Computed values

crystal  case  functional  remark  result
Si at the Mo/TaN coincidence phase boundary, (110) plane of Mo against the N-terminated (0001) plane of WC-type TaN  areal solute density 1/1.05 nm⁻², commensurate 15:14 surface cells, θ = 0.4°, ε(TaN) = 1.4%, -0.7%  RPBE  not checked against measurements; an idealized interface, with no sites tried inside the TaN  ΔE_seg for the most stable segregation site, bulk Mo substitutional reference (negative = attractive) -0.28 eV
Bi at the Σ19 (116)[1-10] symmetric tilt grain boundary in bcc Mo  on the most open Mo site of the GB, 1 solute/0.61 nm²  DFT-r2SCAN  this method missed its lab check  solute binding energy relative to a substitutional site in bulk Mo, negative if bound -2.05 eV
Sb at the coincidence interface of Mo(110) with TiN(001)  substituting on the most open Mo site, one solute atom per 0.84 nm², matched at 12:10 surface cells, rotated by 26.2°, TiN strained by -1.9% and -4.1%  DFT-r2SCAN  not checked against measurements; an idealized interface, with no sites tried inside the TiN  solute binding energy relative to a substitutional site in bulk Mo, negative if bound -0.28 eV